Calculated properties

* VSn2S6 (P-3m1): PBE+D3(BJ) volume per atom 20.6 Å3/atom
* NbPI (P6̄m2, #187): rev-vdW-DF2 electronic DOS in a window of about ±0.2 eV centered on the Fermi energy 0.956 states/eV per atom
* anatase HfO₂ (I4₁/amd, #141): SCAN average electron effective mass 0.60 m_0
* NaMgSb (sodium magnesium antimonide) (P4/nmm, #129), in the NaMgBi lattice: r2SCAN mean nearest-neighbour distance 3.035 Å, mean distance between the antimony site and the 9 closest atoms 3.219 Å